First-principles data

r²SCAN+rVV10 predicts that Cs2CuMnI5Cl (Fmm2) (remark: doubtful: the cell and its end members may not have kept one structure) has an excess enthalpy over a mechanical mixture of I4/mmm Cs2CuMnCl6 and I4/mmm Cs2CuMnI6 of 6.385 meV per atom.